compound & symmetry & system & theory & remark & result \\
\hline
Ga$_2$O$_3$ in the amorphous state & - & Ga atom (neighbours O at 1.90, 1.93, 2.04, 2.05, 2.10 and 2.12 Å; nearest metal Ga at 2.87 Å; 2.66 Å from the defect) at interstitial H (charge +1; as a hydroxyl; nearest metals Ga at 2.3 Å, Ga at 2.6 Å, Ga at 2.7 Å, Ga at 2.7 Å and Ga at 2.9 Å) & LAK ΔSCF on r2SCAN geometries & not checked against measurements; a learned potential made the glass; without the cell's charged background, about 0.2 eV higher per unit of positive charge & ΔE$_B$(Ga 2p) with respect to the pristine-film Ga average 0.41 eV \\
alpha-Al$_2$O$_3$ & R-3c, rhombohedral & point defect Pt$_\text{Al}$, global-minimum configuration found for each charge state & DD-r2SCAN & the supercell may bias an open shell's anisotropy; not checked against measurements & dE_f/dε_∥ ((001) biaxial strain, tension positive, charge state -1, E$_F$ = E$_{VBM}$) -442 meV/%; dE_f/dε (uniaxial stress ∥ [100], tensile ε > 0, q = -1, E$_F$ = E$_{VBM}$) -156 meV/% \\
β-Si$_3$N$_4$(0001) covered with NH$_2$ (6.0 nm⁻²) and NH (6.0 nm⁻²) & - & band of the wag of NH2 bonded to Hf and Si (mixed with the Si-N stretch of NH bonded to Hf and Si; the higher in wavenumber of 2 such; 2 modes per cell) at the reacting site after the step N-H* + N-HfCl3* → (N)2HfCl2* + HCl (earlier: HfCl4 binds at N-H and loses Cl as HCl), cell area 1.5 nm² & r2SCAN+rVV10 & such values missed their lab check in r2SCAN+rVV10; the product may have lower forms & harmonic freq. (intensity-weighted avg.) 873 cm-1 \\
an O vacancy holding one H in amorphous In-Hf oxide (In:Hf = 5:1) & - & mean over 3 sites with 3 In around the site & HSE06 & a learned potential made the glass; not checked against measurements & vacancy-filling energy per H relative to H$_2$ gas, with charge 0 empty and +1 filled and the Fermi energy at the conduction-band minimum (negative if favorable) -0.29 eV; vacancy-filling energy per H relative to H$_2$ gas, with charge +2 empty and +1 filled and the Fermi energy at the conduction-band minimum (negative if favorable) -0.32 eV \\
OH-terminated m-HfO$_2$(-111) (terminal OH: 2.3 nm⁻², bridging OH: 2.3 nm⁻²) & - & W atom (in C10H24N3W; bonded to 3 N, and to 2 O of the surface) of the adsorbed product of the step O-H* + W(NtBu)2(NMe2)2 → O-W(NtBu)2(NMe2)* + HNMe2, coverage = 0.76/nm2 & r2SCAN+rVV10 & the product may have lower forms & shortest W–N bond length 1.75 Å; length of the longest tungsten–nitrogen bond 2.08 Å; shortest adsorbate–surface W–O distance 1.86 Å; length of the longest bond from tungsten to surface oxygen 2.18 Å; perpendicular height above the outermost heavy atom of the adsorbate-free substrate 0.8 Å \\
C segregant at the N-terminated Ir(111)/TiN(111) coincidence interface & - & one solute atom per 1.02 nm², with TiN strained 0.8% and 0.8% to fit a 16:13 surface-cell match at 13.9° rotation & RPBE & the same calculation in r2SCAN missed its lab check; an idealized interface, with no sites tried inside the TiN & Rice-Wang embrittlement energy per solute atom, signed negative for embrittlers and positive for cohesion enhancers, solute ending up on the TiN fracture surface 0.31 eV \\
HfZrO4 & Pc & Al on Hf's site next to N on O's site, polar orthorhombic phase, Hf and Zr in alternate (001) planes, charge +1, at a 3-fold site of O, C1 symmetry, atom: the defect's Al, with 4 O and 1 N as neighbours & r2SCAN & - & on-site force constant along the stiffest axis (all other atoms fixed) 27.9 eV/Å²; self-force constant along the middle principal axis with the rest of the lattice frozen 17.6 eV/Å²; lowest eigenvalue of the single-atom Hessian (all other atoms frozen) 9.75 eV/Å² \\
amorphous SiO$_2$ surface with 4.1 OH groups per nm² & - & band of the Si-O stretch of O bonded to Hf and Si (the lower in wavenumber of 2 such; one mode per cell) at the reacting site after the step (O)2Hf(NEtMe)2* + H2O → (O)2Hf(NEtMe)(OH)* + HNEtMe (earlier: Hf(NEtMe)4 binds at O-H and loses NEtMe as HNEtMe, then the grafted group loses NEtMe as HNEtMe to another O-H), cell area 1.5 nm² & PBEsol & one small patch, and a learned potential made the glass; the product may have lower forms & average length of the bonds undergoing the stretching vibration 1.612 Å \\
rutile SnO2 & P42/mnm & vanadium (V, which isn't a vacancy) on Sn's site, in its lowest form at each charge & HSE06 & not checked against measurements & relaxation volume of the defect with charge -1, electron chemical potential at the VBM -2.6 Å3; defect relaxation volume in charge state -1 at E$_F$ = E$_{CBM}$ -11.4 Å3 \\
LiF surface with (100) orientation & - & ligand transfer F* + SiCl3(CH3) → Cl* + SiFCl2(CH3), which hands Cl to a top Li atom (originally bonded to 5 F), 1.18 nm² surface cell & transition-state theory on rev-vdW-DF2//r2SCAN+rVV10 & r2SCAN+rVV10 missed its lab check on barriers; a lower path may exist; the products lie above the transition state & log10 of the reaction rate per free site (s⁻¹) from the gas at 1 Torr and 150 °C -7.4; log10 of the reaction rate per free site (s⁻¹) from the gas at 1 Torr and 250 °C -5.8; log10 of the reaction rate per free site (s⁻¹) from the gas at 1 Torr and 350 °C -4.6; base-10 logarithm of the forward rate constant in s⁻¹ at 150 °C, with the adsorbed state as the initial state 1.1; base-10 logarithm of the forward rate constant in s⁻¹ at 250 °C, with the adsorbed state as the initial state 3.2; base-10 logarithm of the forward rate constant in s⁻¹ at 350 °C, with the adsorbed state as the initial state 4.7 \\
Mg-for-Ta substitution in amorphous Ta$_{39}$Al$_{14}$N$_{47}$ & - & site-averaged & PBEsol on r2SCAN geometries & not checked against measurements; a learned potential made the glass & formation energy of the substitutional atom, bulk Mg and Ta references 0.70 eV \\
OH adsorbed on Al-terminated NiAl(100) & - & - & RPBE//rev-vdW-DF2 & the same calculation in rev-vdW-DF2 missed its lab check & formation energy referenced to gas-phase H$_2$O and H$_2$ -1.51 eV \\
extra La atom in porous organosilicate dielectric (SiCOH) with 2 CH3 : 3 Si & - & charge state +1, averaged over cells & DD-PBE0 on r2SCAN geometries & not checked against measurements; the glass is a bond-switching model; a lower path may be missing; a saddle is unconfirmed & barrier for 10 Å migration out of its deepest site 3.38 eV \\
t-HfO$_2$:Ba (P42/nmc) with 6.25% Ba on the cation sublattice and 3.12% charge-compensating V_O on the O sublattice & - & on a (111) polar-phase template at 0% epitaxial strain, in its own energetically favored orientation, one Hf$_{30}$Ba$_2$O$_{62}$ quasirandom configuration & LDA & the same calculation in r2SCAN+rVV10 missed its lab check; the tetragonal cell is distorted, and is tetragonal only on average & mean strain-clamped static permittivity, electronic plus ionic 27.2; static relative permittivity perpendicular to the film plane, strain held fixed, 4-fold axis inclined about 55° to the normal 28.2; smallest principal component of the clamped static dielectric tensor 23.5; median principal value of the static relative permittivity tensor, constant strain 28.3; largest principal static ε$_r$ at constant strain 29.7 \\
MgO & - & N$_\text{O}$-Ga$_\text{Mg}$ complex, charge -1, spin 1/2, about C4v symmetry, nucleus: O with 5 Mg at 1.97 to 2.08 Å, 2.49 Å from the atom with the most spin & DD-PBE0 on HSE06 geometries & this charge is never the stable one & Fermi contact hyperfine coupling a$_{iso}$ of ¹⁷O -162 MHz; ¹⁷O anisotropic HFCC A$_{aniso}$ (A∥ = A$_{iso}$ + 2A_aniso) -14.8 MHz; ¹⁷O C$_Q$ 0.86 MHz; atomic spin population (Voronoi partitioning) 0.113 electrons \\
amorphous phase of In-Ga-Zn-O with 1:1:4 cation stoichiometry & - & O atom (bonded to 1 In and 3 Zn; 3.05 Å from the defect) at an O vacancy holding two H (charge +2; as one H on metal and a hydroxyl; the missing O was bonded to 1 In, 1 Ga and 2 Zn; nearest metals Ga at 1.9 Å, Zn at 2.0 Å, In at 2.6 Å, Ga at 3.3 Å and Zn at 3.5 Å) & r2SCAN & such values missed their lab check; a learned potential made the glass; the structure isn't a minimum in HSE06 & ¹⁷O quadrupolar coupling constant C_Q 3.02 MHz; EFG asymmetry parameter η 0.58 \\
tantalum (110) surface, bare before adsorption, with 13.0 × 10¹⁴ Cl atoms/cm² adsorbed & - & reaction 1/2 Cl2(g) → Cl(surface), 0.92 nm² surface cell & rev-vdW-DF2//r2SCAN+rVV10 & r2SCAN+rVV10 missed its lab check & mean ΔE$_{rxn}$ from zero up to this coverage -2.61 eV; interval-averaged reaction energy (coverage from 9.8/nm² to the current coverage) -1.28 eV \\
amorphous Ga-Zn oxide (Ga:Zn = 5:1) & - & O atom (bonded to 3 Ga; 2.59 Å from the defect) at an O vacancy holding two H (charge 0; as two H on metals; the missing O was bonded to 2 Ga and 1 Zn; nearest metals Ga at 1.7 Å, Ga at 1.9 Å, Zn at 2.0 Å, Ga at 3.0 Å and Ga at 3.2 Å) & r2SCAN & not checked against measurements; a learned potential made the glass; with the core hole its sign may differ & initial-state ΔBE(O 1s) vs. the O mean in the defect-free film 0.41 eV; ΔE$_B$(O 1s, initial state) with respect to the same site in the defect-free cell -0.20 eV \\
hydroxylated m-ZrO$_2$(001), 7.5 OH nm⁻² in bridging sites & - & recoil ejection of OH from the surface, T = 0 K, supercell area 1.07 nm², outward normal recoil of the whole OH species, with its O atom 0.48 Å deeper than the topmost atom and 2 O–Zr bonds to the surface & RPBE on r2SCAN geometries & not checked against measurements & unrelaxed removal energy of neutral OH (all atoms fixed) 5.20 eV \\
(21-31) TB in h.c.p. Zr & - & - & r2SCAN & not checked against measurements; r2SCAN puts another bulk phase lower; may depend on the cell's size; the boundary is a wide layer & Griffith work of fracture to the crystal's plain, relaxed surfaces 2.97 J m-2 \\
surface reaction H$_2$O$_2$_ads → OOH_ads + H_ads on Rh(111) with 3.0 × 10¹⁴ cm⁻² of preadsorbed PF$_3$ & - & surface cell area 1.01 nm² & harmonic transition-state theory on rev-vdW-DF2 & this method missed its lab check on clean surfaces' barriers; only an estimate, as no saddle converged; further bonds break past the saddle & log₁₀ of the forward rate constant k$_f$ (s⁻¹) at 200 °C 8.9; log₁₀ of the forward rate constant k$_f$ (s⁻¹) at 300 °C 9.4; log₁₀ of the forward rate constant k$_f$ (s⁻¹) at 400 °C 9.8 \\
amorphous phase of In-Ga-Zn-O with 10:1:1 cation stoichiometry & - & In atom (bonded to 4 O; to 5 O without the defect; 2.43 Å from the defect) at an O vacancy (charge 0; the missing O was bonded to 4 In; nearest metals In at 1.8 Å, In at 2.0 Å, In at 2.4 Å, In at 2.7 Å and In at 3.9 Å) & HSE06 on r2SCAN geometries & such values missed their lab check, which had only other elements; a learned potential made the glass & quadrupole coupling constant C_Q of ¹¹⁵In -273 MHz \\
reaction Zr(CH3O)(MeCp)2(CH3)* + H* → Zr(CH3O)(MeCp)2* + CH4* on Si-terminated ZrSi2(021) (axes c < a < b) & - & - & optB88-vdW//rev-vdW-DF2 & the same calculation in rev-vdW-DF2 missed its lab check; the saddle is only one stage's, and another may be higher; DFT didn't follow the whole path & E$_a$ relative to separately adsorbed reactants 1.61 eV \\
MoCl$_5$ on the (321) surface of molybdenum precovered with 7.2 CH$_3$ species per nm² & - & surface cell area 1.11 nm² & optB88-vdW//rev-vdW-DF2 & the same calculation in rev-vdW-DF2 missed its lab check on clean surfaces; the layer rearranges into a higher form than its reference, and a lower one may exist; the search may have missed a lower arrangement of the layer & binding energy to the surface (negative if bound) -2.52 eV \\
rutile TiO$_2$ & P4$_2$/mnm, tetragonal & Mg$_\text{Ti}$-Mg$_\text{Ti}$ complex, charge -1, spin 1/2, about C1 symmetry, nucleus: O with 1 O at 1.32 Å, 2 Mg at 2.03 to 2.25 Å and 1 Ti at 2.56 Å, 1.32 Å from the atom with the most spin & PBEsol on HSE06 geometries & this charge is never the stable one; the sign means little, as η is near 1 & ¹⁷O C$_Q$ 14.5 MHz \\
[Bi(C$_6$H$_4$O$_2$)$_2$(H$_2$O)]− in water & - & square pyramidal, singlet, ligand bound by 4 phenolic O; ligand, in any protonation state: catecholate & ωB97M-V/SMD//B3LYP-D4 with 12 explicit outer waters & - & combined IAO charge of all outer-sphere H2O molecules -0.42 e \\
gas-phase protolysis Pt(MeCp)(CH3)3 + PH3 → Pt(MeCp)(CH3)2(PH2) + CH4 & - & - & transition-state theory with Eckart tunneling on ωB97M-V//ωB97X-D3(BJ) & this method missed its lab check on rates & log10 k$_{HPL}$ at 100 °C (k in cm³/molecule/s) -38.0; log10 k$_{HPL}$ at 200 °C (k in cm³/molecule/s) -32.9; log10 k$_{HPL}$ at 300 °C (k in cm³/molecule/s) -29.5; log10 k$_{HPL}$ at 400 °C (k in cm³/molecule/s) -27.1 \\
Ir(111) (clean surface) & - & C atom (bonded to H and 2 C; one of 2 alike) of intact adsorbed (1,5-cyclooctadiene)(ethylcyclopentadienyl)iridium, coverage = 0.63/nm2 & PBEsol ΔSCF on r2SCAN+rVV10 geometries & not checked against measurements; partly dissociated, with a bond stretched by over 18%; a charge-transfer final state, so the main line may lie higher & core-level C 1s binding-energy shift (relative to C bonded to H, 2 C and Ir in gaseous Ir(EtCp)(cod), a mean over 2 such atoms, after adding the adsorbate-free surface's work function) -0.87 eV \\
Ti-N cleavage by aqueous OH⁻ etchant on surface-oxidized Ti nitride (surface cluster model TiF$_3$-NHTi(OH)$_3$) & - & hydrolysis reaction, 3 additional explicit waters, etchant concentration 1 mol/L & ωB97M-V/C-PCM//B3LYP-D4 & this method missed its lab check; no saddle was found, so a constrained structure stands in for it; includes the metal's uptake of water; the metal may hold too few waters; forms with a further bridge, which can be much lower, were left out & Gibbs free energy of activation for Ti–N bond cleavage at 25 °C relative to the separated reactants -131.7 kJ/mol \\
Pd2Si & P-62m & Hf migration by the vacancy mechanism, on Pd's site, paired with a vacancy of Pd & optB86b-vdW on r2SCAN geometries & not checked against measurements; the whole cell distorts, so it may depend on the cell's size & solute–vacancy binding energy (positive = attractive) 0.17 eV \\
Si & - & point defect Ta$_\text{i}$, within the relaxation time approximation at 300 K, 1 × 10^20 defects per cm^3, each with charge +2 and 3 unpaired electrons, no scattering by free carriers & r2SCAN + T-matrix and Boltzmann transport & this method missed its lab check on dopants that give free carriers; leaves out scattering by the defect's spin or reorientation & frequency at which the cumulative κ$_L$ reaches 50% of its total 1.4 THz; phonon MFP Λ at κ$_{cum}$/κ$_L$ = 50% 670 nm \\
AlN & - & point defect Cl$_\text{N}$, M$_{tot}$ = 1 μ_B at q = +1, M$_{tot}$ = 0 μ_B at q = 0, metastable state at q = 0 & HISS & such values missed their lab check & PL FWHM (0 K, hole capture, initial charge 0) 0.72 eV \\